DFT results

non-crystalline SiO$_{2}$ with 4.1 surface OH groups per square nanometer, bis(ethylcyclopentadienyl)ruthenium adsorbed on a full inhibitor layer of butylphosphonic acid (bound by BuPO3H2 + OH* → PC4H10O3* + H2O; 3.4 per nm²), 1.45 nm² cell by transition-state theory on rev-vdW-DF2//r2SCAN+rVV10 (remark: not checked against measurements; one patch of a glass that a learned potential made; the slab has a lower form; with estimated vibrations) → Arrhenius activation energy of molecular desorption at 250 °C 0.60 eV, log10(k$_{des}$/s⁻¹) for molecular desorption at 150 °C 11.1, log10(k$_{des}$/s⁻¹) for molecular desorption at 250 °C 12.5